DFT results

Task: estimate the hybrid DFT (HSE06) result for Ir2Ba3H12 (No. 164).
Answer: theoretical band gap E_g 4.40 eV

Q: What does DFT (r2SCAN) give for AuZr2Ge2 (No. 127)?
A: The average Bader volume of Zr is 15.0 Å³, the average Bader volume of Au is 23.6 Å³ and the average Bader volume of Ge is 19.2 Å³.

Task: estimate the DFT (r2SCAN) result for MoSrON2 (No. 1).
Answer: C24 50.0 GPa, C25 1.8 GPa, C26 5.0 GPa, C34 17.4 GPa, C35 -3.8 GPa and C36 0.3 GPa

Task: estimate the DFT (r2SCAN) result for AlAu6Cu2 (No. 12).
Answer: DOS at the Fermi level (SOC included) 0.28 per eV per atom

Q: What does DFT (r2SCAN) give for Mg3Ca3Sr (No. 65)?
A: The orbital-resolved DOS at E_F for Sr 4d (eV⁻¹ per Sr atom) is 0.93 and the orbital-resolved DOS at E_F for Ca 3d (eV⁻¹ per Ca atom) is 0.71.

Task: estimate the r²SCAN+U result for RaNi2As2O8 (No. 148).
Answer: theoretical minimum vertical gap between the valence and conduction bands 3.70 eV and theoretical band-gap energy (incl. SOC) 3.69 eV

Q: What does hybrid DFT (HSE06) give for PuCuLaS4 (No. 2)?
A: The theoretical minimum vertical gap between the valence and conduction bands is 1.60 eV.

Task: estimate the r²SCAN with spin–orbit coupling result for Sr6SbAs2P (No. 14).
Answer: r2SCAN band gap with spin-orbit coupling 1.25 eV

Task: estimate the r²SCAN+U result for Cr4O9P2 (No. 14).
Answer: formation energy -2.16 eV atom⁻¹

Q: What does DFT (r2SCAN) give for Ba7Sr2 (P-31m)?
A: The 5p orbital population per Ba atom (occupied states) is 6.0 and the Ba 5p-band center vs. E_F (occupied states) is -14.69 eV.

Task: estimate the r²SCAN+rVV10 result for C22H16AgN2O8S8 (No. 2).
Answer: ε_2^inter(3 eV) 0.87 and ε_2^inter(5 eV) 1.4

Task: estimate the DFT (r2SCAN) result for La4AgAl3 (P4/mmm).
Answer: volume 27.6 Å^3/atom